Simulation summary

At the r²SCAN level, Mg on In's site next to a vacancy of O in bixbyite In2O3 (space group Ia-3) (charge +1, on the In site with 6 O at 2.13 to 2.23 Å, atom: In with 5 O at 2.09 to 2.15 Å, 2.4 Å from the defect) shows a ground-state q_Bader(In) of 1.86 e and a defect-induced change in the Bader charge on indium of -0.08 e.
According to r²SCAN+rVV10 on rev-vdW-DF2 geometries, an ordered monolayer of the phosphonic acid C8H19O3P (R-PO(OH)2 → RPO3H* + H*, R = octyl, H* on a surface anion) on clean monoclinic HfO2(001) (3.79 molecules per nm², 1 per cell) (remark: this kind of calculation missed its lab check; such changes were mostly too negative) has a coating-induced vacuum level shift without band bending of -1.52 eV.
At the PBEsol ΔSCF on r²SCAN geometries level, an Al atom (bonded to 3 O at 1.75 to 1.80 Å and 2 Pt at 2.55 to 2.73 Å; 2.2 Å into the amorphous Al2O3 from the electrode's outer plane) in a stack of Pt/a-Al2O3/Pt junction with (111)-oriented electrodes (remark: atoms' shifts narrowly missed their lab check; one small model of the interface; the shift's zero is unsure by a few tenths of an eV; the frozen core made Al's shifts 12% off in test molecules) shows an aluminum 2p binding energy minus its average over the amorphous Al2O3 region 3 to 5.5 Å away from the metal of -0.55 eV, an initial-state Al 2p CLS relative to the average line 3 to 5.5 Å into the amorphous Al2O3 from the metal of -0.03 eV and a ΔBE(Al 2p) from final-state screening (vs. a-Al2O3 average at 3–5.5 Å from the metal) of -0.52 eV.
According to B2GP-PLYP-D3(BJ)//ωB97X-D3(BJ), gaseous PbMe⁻ (triplet, anion of: methyllead) (remark: the singlet is spin-contaminated, so the true gap is probably about twice this) has a relative electronic energy of the singlet (triplet = 0) of 0.21 eV.
At the HSE06 on r²SCAN geometries level, an In atom (bonded to 6 O; to 5 O without the defect; 3.95 Å from the defect) at an O vacancy holding one H (charge +1; as H on metal; the missing O was bonded to 4 In; nearest metals In at 2.2 Å, In at 2.3 Å, In at 2.5 Å, In at 2.7 Å and Zn at 2.9 Å) in amorphous In-Zn-O with In:Zn = 5:1 (remark: such values missed their lab check, which had only other elements; a learned potential made the glass) shows a C_Q (e²qQ/h) of ¹¹⁵In of 264 MHz.
At the PBEsol + Boltzmann transport with a constant relaxation time level, Li7Ge2 (space group Cmmm) (r2SCAN structure, axes c < a < b) (remark: the same calculation in r2SCAN missed its lab check on Hall coefficients for a constant mean free path; so anisotropic that a polycrystal's value can lie far from the mean) shows an ordinary RH at 295 K (H ∥ a, low-field limit, negative if electron-like) of -6.21 ×10⁻¹⁰ m³/C, a 295 K ordinary Hall coeff. (low field, B along b, − for electrons, + for holes) of -2.07 ×10⁻¹⁰ m³/C, an ordinary Hall coefficient R0 in the low-field limit (T = 295 K, H ∥ c, negative for electrons) of -1.42 ×10⁻¹⁰ m³/C and an ordinary Hall effect (OHE) coefficient averaged over orientations at 295 K (weak field, negative for electrons) of -3.23 ×10⁻¹⁰ m³/C.
At the B3LYP-D4/C-PCM level, the aqueous cleavage of the Si-Ge bond of Si(GeH3)2(OH)-GeH3 (a cluster model of SiGe) by water (3 further explicit waters, in pure water, associative path) (remark: this method missed its lab check; a lower path may exist; ωB97M-V's barriers for Ge and SiGe are far above those from measured etch rates) shows an increase in Gibbs energy at 25 °C across the pair of points setting the barrier in ωB97M-V of 105.0 kJ/mol.
At the HSE06 on r²SCAN geometries level, a Zn atom (neighbours O at 1.94, 2.01, 2.02 and 2.07 Å; H at 1.72 Å; nearest metal Zn at 2.99 Å; 1.72 Å from the defect) at interstitial H (charge 0; as H on metal; nearest metals Zn at 1.7 Å, Zn at 2.4 Å, In at 2.8 Å, In at 3.1 Å and Zn at 3.2 Å) in amorphous In-Zn oxide (In:Zn = 2:1) (remark: a learned potential made the glass; the structure isn't a minimum in HSE06; this form is never the stable one in HSE06) shows a s-orbital spin population in the atom's PAW sphere of -0.004 electrons, a p-projected spin density integrated over the atomic PAW sphere of 0.006 electrons and a l = 2 spin population in the atom's PAW augmentation sphere of 0.064 electrons.
At the transition-state theory on optB88-vdW//r²SCAN+rVV10 level, (3-aminopropyl)triethoxysilane adsorbed on amorphous Al2O3 with 7.2 OH per nm² (1.11 nm² cell) (remark: not checked against measurements; crowded by its periodic images; one patch of a glass that a learned potential made; the slab has a lower form) shows an Arrhenius Ea for molecular desorption at 250 °C of 2.34 eV, a log10 of the rate coefficient for molecular desorption in s⁻¹ at 150 °C of -6.7, a log10 of the rate coefficient for molecular desorption in s⁻¹ at 250 °C of -1.3, a log10 of the rate coefficient for molecular desorption in s⁻¹ at 350 °C of 2.3 and a log10 of the rate coefficient for molecular desorption in s⁻¹ at 450 °C of 4.9.
At the r²SCAN-D4//ωB97X-D3(BJ) level, dissociative electron capture by gaseous SiCl3(OAc) to form the SiCl3⁻ anion and neutral OAc (remark: not checked against measurements) shows an Eth (thermochemical, 0 K) of 1.78 eV.
At the transition-state theory on r²SCAN+rVV10 level, the reaction HfCl4 → HfCl3* + Cl* at a full inhibitor layer of butanal (bound by butanal → C4H7O* + ½ H2; 5.9 per nm²) on clean Mo(110) (1.54 nm² cell, gas at 10 Pa) (remark: not checked against measurements; a product has no bond to the surface, and might desorb; from a constrained structure, not a true saddle; includes a rearrangement of the surface; the product can fall back, so it assumes a further step that takes 1 s; the top may be a constrained point on the way into the layer; with estimated vibrations) shows a log10 of the net turnover frequency in s⁻¹ at 150 °C, neglecting competing reactions of -4.3, a log10 of the net turnover frequency in s⁻¹ at 250 °C, neglecting competing reactions of -5.8 and a log10 of the net turnover frequency in s⁻¹ at 350 °C, neglecting competing reactions of -7.0.
According to PBEsol + Boltzmann transport with electron-phonon scattering, rock-salt LaTe (space group Fm-3m) (remark: the same calculation in r2SCAN missed its lab check on Hall coefficients for a constant mean free path; without dispersion, so weakly bound layers or chains may lie too far apart) has a normal Hall coefficient at 295 K (low field, negative for n-type conduction) of -3.78 ×10⁻¹⁰ m³/C and a μ_Hall (T = 295 K, e-ph scattering only) of 17 cm²/Vs.
According to HSE06 on r²SCAN geometries, an O atom (bonded to 1 In and 2 Ga; 3.46 Å from the defect) at an O vacancy holding one H (charge +1; as H on metal; the missing O was bonded to 4 In; nearest metals In at 2.2 Å, In at 2.3 Å, In at 2.4 Å, In at 2.5 Å and In at 3.7 Å) in amorphous In-Ga-O with In:Ga = 1:1 (remark: such values missed their lab check; a learned potential made the glass) has a ¹⁷O C_Q of 5.15 MHz.
At the PBE0-D3(BJ)//ωB97X-D3(BJ) level, the gas-phase dissociation InMe(dmae) → In(dmae) + CH3 (dmae: 2-dimethylaminoethoxo) (remark: not checked against measurements) shows a dissociation energy at 0 K of 0.78 eV.
At the harmonic transition-state theory on RPBE//rev-vdW-DF2 level, CH3CH(CH3)NCCHNC(CH)CH3* → CH3CH(CH3)NCCHNC(C)CH3* + H* on Al/Co-terminated CoAl(110) shows a log₁₀(k_−1/s⁻¹), reverse step, per site with θ = 1 for each reacting adsorbate, T = 300 °C of 5.3.
At the r²SCAN level, a (11-24) twin boundary in TaN with the WC structure (remark: not checked against measurements) shows an ideal fracture energy referenced to plain, relaxed crystal surfaces of 4.63 J/m2 and a perfect-crystal cleavage energy for the planes of the boundary of 7.37 J/m2.
According to RPBE//rev-vdW-DF2, AlH(CH3)2Cl* dissociation to AlH(CH3)Cl* + CH3* on RuAl(100)-Al (remark: a lower path, on which other bonds change too, may exist) has an activation energy from the adsorbed reactant of 1.14 eV.
At the B3LYP-D4/C-PCM level, the intermediate in the aqueous cleavage of the Si-O bond of Si(OH)3-OAs(OH)2 (a cluster model of arsenic-doped oxide) by HF (3 further explicit waters, etchant at 1 mol/L, associative path; at this point: adduct) shows a length of the Si–O bond to the leaving group of 1.678 angstrom, a Si–F distance to the incoming group of 1.730 angstrom and an angle between the newly formed bond and the leaving-group bond of 91 degrees.
According to BEEF-vdW on rev-vdW-DF2 geometries, an ordered monolayer of the phosphonic acid C8H19O3P (R-PO(OH)2 → RPO3H* + ½ H2, R = octyl) on clean Co(0001) (3.81 molecules per nm², 1 per cell) (remark: not checked against measurements; uncertain by about 0.2 μB) has a Δμ_spin of the ferromagnetic slab (coated − uncoated) of 0.1 μB per molecule.
According to B3LYP-D4/C-PCM, the first intermediate in the aqueous cleavage of the Si-N bond of Si(OH)2-NH in the ring Si(OH)2NH(SiH2NH)2 (a cluster model of silicon nitride) by acid hydrolysis with H3O⁺ (3 further explicit waters, etchant at 1 mol/L, associative path; at this point: adduct) has a length of the Si–N bond to the leaving group of 1.966 angstrom.
According to ωB97M-V/C-PCM//B3LYP-D4, the cleavage of the Si–Si bond in the Si cluster model Si(OH)3-SiH3 by HF in water (4 further explicit waters, etchant at 1 mol/L, an alternative to the lowest path found, associative path) (remark: this method missed its lab check) has a ΔG‡ at 25 °C (maximum rise in G from the reactants or any prior minimum) of 76.4 kJ/mol.
According to transition-state theory on rev-vdW-DF2//r²SCAN+rVV10, the reaction Hf(OiPr)4 → Hf(OiPr)3* + OiPr* (Hf(OiPr)4 = tetraisopropoxohafnium) at a full inhibitor layer of butanethiol (bound by BuSH → C4H9S* + ½ H2; 5.7 per nm²), less one molecule per cell, on clean Ru(0001) (1.57 nm² cell, gas at 10 Pa) (remark: not checked against measurements; from a constrained structure, not a true saddle; with estimated vibrations) has a lg(k/s⁻¹) for the reaction starting from the adsorbed state, 250 °C of -28.1.
At the r²SCAN level, a Ga atom (neighbours O at 1.84, 1.89, 1.95, 1.97 and 2.20 Å; nearest metal Ga at 2.74 Å; 4.44 Å from the defect) at an O vacancy (charge +1; the missing O was bonded to 3 Ga; nearest metals Ga at 1.7 Å, Ga at 1.9 Å, Ga at 2.1 Å, Ga at 3.0 Å and Ga at 3.5 Å) in amorphous form of Ga2O3 (remark: not checked against measurements; a learned potential made the glass; this method's Ga and In couplings were 30 to 70% too small in two measured radicals; the isotropic part lacks core polarization; this form is never the stable one in HSE06) shows an isotropic hyperfine parameter for ⁶⁹Ga of 74.3 MHz, a principal hyperfine parameter Aii(⁶⁹Ga), smallest by absolute value of 70.8 MHz, an intermediate-magnitude principal component of the gallium-69 hyperfine interaction of 71.1 MHz and a largest-magnitude principal component of the gallium-69 hyperfine interaction of 81.0 MHz.
At the harmonic transition-state theory on r²SCAN+rVV10//rev-vdW-DF2 level, Al(CH3CH(CH2)CH3)3* → Al(CH3CH(CH2)CH3)2* + CH3CH(CH2)CH3* on the Al/Ir-terminated IrAl(110) surface (remark: the same calculation in rev-vdW-DF2 missed its lab check on barriers; no saddle, as the path falls straight to the products) shows a log10 of the forward rate constant in s⁻¹ at 200 °C of 12.2, a log10 of the forward rate constant in s⁻¹ at 300 °C of 12.3, a log10 of the forward rate constant in s⁻¹ at 400 °C of 12.3, a log₁₀(k_−1/s⁻¹), reverse step, per site with θ = 1 for each reacting adsorbate, T = 300 °C of 2.1 and a log10 of the probability of reaction per surface impingement from the gas at 300 °C of 0.0.